The (0 0 1) face of Bi2Ca3Pd4 in C2/m, monoclinic (t_film = 8.9 Å) was studied in HSEsol+SOC (remark: doubtful: it includes the strain energy of another functional's geometry), where its surface formation energy equals 0.79 J m-2.

Within PBEsol+U, the (0 1 0) face of double perovskite MnNiO6Sc2 (t_film = 5.3 Å) (remark: not the ground state; doubtful: it includes the strain energy of another functional's geometry) is found to have a surface formation energy of 1.73 J m-2.

Within r2SCAN, the (010) surface of Hf6VZn5 in Cmmm (13.9 Å film) (remark: doubtful) is found to have a surface formation energy of 1.81 J m-2.

The (110) surface of LaScZn2 in P4/mmm (7.3 Å film) was studied in AM05 (remark: doubtful: it includes the strain energy of another functional's geometry), where its surface formation energy equals 1.24 J m-2.